Calculated properties

With r2SCAN molecular dynamics, we obtain for the recoil ejection of MoCl from the surface of initially bare Mo(100), then modified (added Cl: 2.5 per nm²) (kick along the outward normal to the group MoCl as a whole with ligands that it shared with its neighbours, which has 9 Mo-Mo and 1 Cl-Mo bonds to the surface and whose Mo lies 2.12 Å below the highest atom, 0.79 nm² cell at 0 K, one trajectory after a recoil of 8.093 eV) a normal kinetic energy of MoCl at 177.6 fs of 0.81 eV and a normal kinetic energy of MoCl at 226.72 fs of 0.51 eV.